{"formula": "RbCdYBrCl5", "sg": "P1, No. 1", "xc": "PET-MAD-S 1.6 (machine-learned potential)", "B0 [GPa]": 14}
{"formula": "Ba2AsPS6", "sg": "R3, No. 146", "xc": "HSE06+D3(BJ)", "lowest Γ-point phonon frequency excluding acoustic modes (imaginary reported as negative) [cm-1]": -70.20}
{"formula": "ZrAl2Ge", "sg": "I4/mmm, No. 139", "xc": "r²SCAN", "volume per atom [Å³ per atom]": 17.3}
{"formula": "SrCa2Al2As4", "sg": "C2/m, No. 12", "xc": "r²SCAN", "effective mass of electrons [m₀]": 0.34}
{"formula": "RhNiAl2", "sg": "Pmma, No. 51", "xc": "SevenNet-l3i5 (machine-learned potential)", "remark": "without LO-TO splitting", "highest Γ-point phonon frequency [cm-1]": 358}
{"formula": "Si4C3Ge", "sg": "P-43m", "case": "+0.5% biaxial strain in the (001) plane", "xc": "HSE", "density of states N(E) averaged over approximately EF ± 0.2 eV [states/eV per atom]": 0.058}
{"formula": "FrRb2TaO4", "sg": "I-42m, No. 121", "case": "(001) in-plane biaxial strain of +2%", "xc": "r²SCAN", "lowest Γ-point phonon frequency excluding acoustic modes (imaginary reported as negative) [cm-1]": 22.55, "relative permittivity εr (electronic contribution, averaged over directions)": 2.688, "polarization-averaged long-wavelength refractive index": 1.639, "birefringence Δn (ne − no)": 0.007}
{"formula": "LaNiCuGa", "sg": "R3m, No. 160", "case": "+3% strain along the [1-100] axis, no transverse cell relaxation", "xc": "MACE-MPA-0 (machine-learned potential)", "energy difference ΔE with respect to the unstrained lattice [meV/atom]": 6.422, "uniaxial stress (+ tensile, − compressive) [GPa]": 3.441}